DFT results

ωB97X-D3(BJ) run on exit-channel complex of the gas-phase Mo(CH3)2F4 + Al(CH3)3 → Mo(CH3)3F3 + Al(CH3)2F ligand exchange, in the singlet electronic state finished: Mo–F distance (bond broken in the reaction) = 2.20 Å, Mayer bond order of the Mo–F bond broken in the reaction = 0.31, Al–C distance (bond broken in the reaction) = 5.27 Å, Mayer bond order of the Al–C bond broken in the reaction = 0.00, d(Mo–C) for the bond formed by the reaction = 2.16 Å, Mo–C Mayer BO (bond made in the reaction) = 1.05